tetragonal ordered Rb0.8K0.2F (I4/m); DFT-HSE06; calculated band-gap energy 7.71 eV
orthorhombic PbYCuS3 (Pnma); DFT-HSE06; calculated band-gap energy 2.49 eV
tetragonal PbTh3Si4O16 (P-4m2); DFT-HSE06; calculated band-gap energy 1.84 eV
monoclinic Pd(NO3)2 (P2_1/c); DFT-HSE06; calculated band-gap energy 3.54 eV
monoclinic CrUO5(SO4) (P2_1/c); DFT-HSE06; calculated band-gap energy 3.76 eV
triclinic Na3CaTaO5 (P-1); GW (G0W0 from r2SCAN); calculated band-gap energy 7.02 eV
trigonal CdAs2O6 (P-31m); DFT-HSE06; calculated band-gap energy 4.20 eV
B2 MgTl; DFT-PBEsol; calculated band-gap energy 0.00 eV; vs experimental value: band gap = 0 eV (a metal, no gap)
VCu2Ga5 (I4/mmm); DFT-r2SCAN; calculated band-gap energy 0.00 eV
Mo2GaC MAX phase (P63/mmc); DFT-PBE; calculated band-gap energy 0.00 eV; vs experimental value: band gap = 0 eV (MAX phase, a metal, no gap)
tetragonal CsKMg2F6 (P4/mmm); DFT-HSE06; calculated band-gap energy 9.30 eV
monoclinic ErLuCl6 (C2); DFT-HSE06 (remark: 4f levels left out); calculated band-gap energy 6.10 eV
monoclinic BaSnS2 (P2_1/m); vdW-DF-cx; calculated band-gap energy 0.82 eV; vs experimental value: BaSnS2 (monoclinic, P21/c): band gap = 2.4 eV
monoclinic PbHfO4 (P2/c); r2SCAN+rVV10; calculated band-gap energy 2.18 eV
orthorhombic NbReSe4 (Pmn2_1); optB86b-vdW; calculated band-gap energy 0.00 eV
monoclinic Tl2C2O4 (P2_1/c); DFT-HSE06; calculated band-gap energy 3.84 eV
rhombohedral KRhS2 (R-3m); QSGW; calculated band-gap energy 2.32 eV
PbFCl-type EuOCl (P4/nmm); DFT-r2SCAN; calculated band-gap energy 0.00 eV
rhombohedral Ca2YNi2 (R-3); DFT-r2SCAN; calculated band-gap energy 0.00 eV
tetragonal Pt2CuZn (P4/mmm); DFT-r2SCAN; calculated band-gap energy 0.00 eV
CuTa3O8 (C2/c); DFT-HSE06; calculated band-gap energy 2.09 eV
Ca5Si2N6 (C2/m); DFT-HSE06; calculated band-gap energy 3.45 eV
AgGeCl3 (R3); DFT-HSE06; calculated band-gap energy 3.48 eV
orthorhombic Ca3Ni5In (Imma); DFT-PBE; calculated band-gap energy 0.00 eV